Calculated properties

Calculations on B<sub>6</sub>Ce<sub>5</sub>Fe<sub>2</sub> (space group R-3m, rhombohedral) with PBE yield an elastic shear modulus of 86 GPa and a Young's modulus E of 208 GPa. Calculations on Br<sub>3</sub>IK<sub>2</sub> (space group R-3m, rhombohedral) with r2SCAN yield a volumetric mass density of 2.88 g cm⁻³, an energy above the lowest-energy combination of other phases of 40 meV per atom and a cohesive energy of 2.49 eV atom⁻¹. Calculations on Al<sub>3</sub>InSe<sub>6</sub> (space group Pc, monoclinic) with r2SCAN yield a net magnetic moment μ of 0.00 μB per atom. Calculations on CaCu4P2 (space group R-3m) with PBE yield a ΔE<sub>f</sub> of -0.42 eV atom⁻¹.